{"formula": "Li2CaAl", "sg": "Fm-3m", "xc": "GGA-PBE", "formation energy [eV/atom]": -0.12}